DFT results

According to BEEF-vdW, Sn substituting for Si (site 4 of 5) in Ge2Si5C [Cm] (1 in 30) (remark: doubtful: it includes the strain energy of another functional's geometry) has a substitutional energy of 0.14 eV.